{"formula": "Zr3Cl4F2", "case": "nanosheet", "xc": "PW91", "hole mass (harmonic mean over directions) [m_e]": 0.518}